Computed values

At the transition-state theory on rev-vdW-DF2//r²SCAN+rVV10 level, the reaction RuO4 → RuO3* + O* at a full inhibitor layer of hexafluoroacetylacetone (enol) (bound by Hhfac → C5HO2F6* + ½ H2; 2.7 per nm²) on clean Cu(111) (at a gas pressure of 10 Pa, in a 1.48 nm² simulation cell) (remark: not checked against measurements; an unconfirmed saddle; the inhibitors move aside, over an unknown barrier; with estimated vibrations) shows a Arrhenius activation energy of the reaction from the adsorbed state (250 °C) of 1.08 eV, a log10 of the rate constant of the reaction from the adsorbed state in s⁻¹ (250 °C) of 2.8, a log10 of the reverse rate constant in s⁻¹ (250 °C) of 10.9 and a log10 of the forward rate per site in s⁻¹, ignoring the reverse reaction (250 °C) of 2.8.
At the transition-state theory on HSE06-D3(BJ)//r²SCAN+rVV10 level, the reaction C4H12NSi* + H2O → C4H13NOSi + H* at a full inhibitor layer of bis(dimethylamino)dimethylsilane (bound by SiMe2(NMe2)2 + H* → SiC4H12N* + C2H7N; 0.7 per nm²) on methyl-terminated amorphous SiO2 with residual OH (2.8 Si-CH3 and 1.4 OH per nm²), a model of SiOCH (at a gas pressure of 10 Pa, in a 1.45 nm² simulation cell) (remark: r2SCAN+rVV10 missed its lab check on layers' densities and losses; one patch of a glass that a learned potential made; the slab may have a lower form) shows a Arrhenius activation energy of the reaction from the adsorbed state (250 °C) of 1.65 eV, a log10 of the rate constant of the reaction from the adsorbed state in s⁻¹ (250 °C) of -6.1, a log10 of the reverse rate constant in s⁻¹ (250 °C) of -3.6, a Arrhenius activation energy of desorption of the gaseous product (250 °C) of 0.82 eV, a log10 of the rate constant of desorption of the gaseous product in s⁻¹ (250 °C) of 10.3 and a log10 of the reaction probability per collision (250 °C) of -18.8.
According to transition-state theory on r²SCAN+rVV10, the reaction OH* + aniline → NHPh* + H2O on amorphous HfO2 with 6.7 OH per nm² (1.19 nm² cell, gas at 10 Pa) (remark: this method missed its lab check on sticking probabilities; one patch of a glass that a learned potential made) has a Arrhenius activation energy of the reaction from the adsorbed state (250 °C) of 0.95 eV, a log10 of the prefactor of the reaction from the adsorbed state in s⁻¹ (250 °C) of 13.2, a log10 of the rate constant of the reaction from the adsorbed state in s⁻¹ (250 °C) of 4.1, a log10 of the reverse rate constant in s⁻¹ (250 °C) of 13.0 and a log10 of the reaction probability per collision (250 °C) of -4.0.
According to transition-state theory on rev-vdW-DF2//r²SCAN+rVV10, the reaction [C5H7O2]* + Ru(PhEt)(Et-chd) → [C5H7O2]Ru(PhEt)* + Et-chd (Ru(PhEt)(Et-chd) = (1-ethyl-1,4-cyclohexadiene)(ethylbenzene)ruthenium) at a full inhibitor layer of acetylacetone (enol) (bound by Hacac → C5H7O2* + ½ H2; 3.4 per nm²) on pristine TiN(100) (at a gas pressure of 10 Pa, in a 1.78 nm² simulation cell) (remark: not checked against measurements; from a constrained structure, not a true saddle; with estimated vibrations) has a Arrhenius activation energy of the reaction from the adsorbed state (250 °C) of 5.35 eV, a log10 of the rate constant of the reaction from the adsorbed state in s⁻¹ (250 °C) of -37.7 and a log10 of the reaction probability per collision (250 °C) of -52.1.
According to transition-state theory on rev-vdW-DF2//r²SCAN+rVV10, the reaction O-H* + hexyne → O-(hexyne·H)* (hexyne = 3-hexyne) on a-Al2O3 (7.2 OH/nm²) (at a gas pressure of 10 Pa, in a 1.11 nm² simulation cell) (remark: this method missed its lab check on sticking probabilities; a lower path may exist; includes a surface proton's move; one patch of a glass that a learned potential made; the slab has a lower form) has a Arrhenius activation energy of the reaction from the adsorbed state (250 °C) of 1.45 eV, a log10 of the rate constant of the reaction from the adsorbed state in s⁻¹ (250 °C) of -2.9, a log10 of the reverse rate constant in s⁻¹ (250 °C) of 0.6 and a log10 of the forward rate per site in s⁻¹, ignoring the reverse reaction (250 °C) of -9.8.
According to transition-state theory on optB88-vdW//r²SCAN+rVV10, the reaction Mo(CO)6 → Mo(CO)5* + CO* at a full inhibitor layer of (dimethylamino)trimethylsilane (bound by SiMe3(NMe2) → SiC5H14N* + ½ H2; 2.0 per nm²) on bare W(110) (1.48 nm² cell, gas at 10 Pa) (remark: not checked against measurements; from a constrained structure, not a true saddle; the inhibitors move aside, over an unknown barrier; the rate leaves out the wait in a deeper state, so may be far too fast; the top may be a constrained point on the way into the layer; with estimated vibrations) has a Arrhenius activation energy of the reaction from the adsorbed state (250 °C) of 0.18 eV, a log10 of the rate constant of the reaction from the adsorbed state in s⁻¹ (250 °C) of 8.7, a log10 of the reverse rate constant in s⁻¹ (250 °C) of -17.9 and a log10 of the reaction probability per collision (250 °C) of -3.0.
According to transition-state theory on HSE06-D3(BJ)//r²SCAN+rVV10, the reaction N-H* + HfCp2Me2 → N-Hf(C5H5)2Me* + CH4 (HfCp2Me2 = bis(cyclopentadienyl)dimethylhafnium) at a full inhibitor layer of acetylacetone (enol) (bound by Hacac + NH2* → C5H7O2* + NH3; 3.4 per nm²), less one molecule per cell, on NH2/NH-terminated amorphous Si3N4 (4.3 NH2/nm², 4.3 NH/nm²) (at a gas pressure of 10 Pa, in a 1.16 nm² simulation cell) (remark: not checked against measurements; its edge-sharing tetrahedra may be unusually reactive; one patch of a glass that a learned potential made; the slab has a lower form; with estimated vibrations) has a Arrhenius activation energy of the reaction from the adsorbed state (250 °C) of 2.76 eV, a log10 of the rate constant of the reaction from the adsorbed state in s⁻¹ (250 °C) of -15.7, a log10 of the reverse rate constant in s⁻¹ (250 °C) of -3.0 and a log10 of the reaction probability per collision (250 °C) of -26.9.
According to transition-state theory on optB88-vdW//r²SCAN+rVV10, the reaction Ru(EtCp)(dmpd) → C14H19Ru* + H* (by C-H scission; Ru(EtCp)(dmpd) = (2,4-dimethylpentadienyl)(ethylcyclopentadienyl)ruthenium) at a full inhibitor layer of aniline (bound by aniline → C6H6N* + ½ H2; 1.9 per nm²), less one molecule per cell, on clean Ru(0001) (at a gas pressure of 10 Pa, in a 1.57 nm² simulation cell) (remark: not checked against measurements; with estimated vibrations) has a Arrhenius activation energy of the reaction from the adsorbed state (250 °C) of 0.19 eV, a log10 of the rate constant of the reaction from the adsorbed state in s⁻¹ (250 °C) of 11.3, a log10 of the reverse rate constant in s⁻¹ (250 °C) of 5.6 and a log10 of the reaction probability per collision (250 °C) of 0.0.